Calculated properties

S6 Se4 W5 in Cm, neutral native Se interstitial (Seᵢ), 30-atom cell, from the pure elements; LDA (remark: doubtful: it includes the strain energy of another functional's geometry); formation energy: 3.78 eV
Mg1 O2 Zn1 in P4̄m2, neutral Mg-site vacancy (V_Mg), 64-atom cell, from the pure elements; PBE; formation energy: 8.12 eV
Al2 Cu1 in Cmcm, neutral Al-site vacancy (V_Al) (next to 8 Al and 4 Cu), 36-atom cell, Al-rich; PBEsol; formation energy: 0.53 eV
Ge1 N4 Si2 in P2₁/m, neutral native N interstitial (Nᵢ), 28-atom cell, from the pure elements; MACE-MPA-0 (machine-learned potential); formation energy: 4.44 eV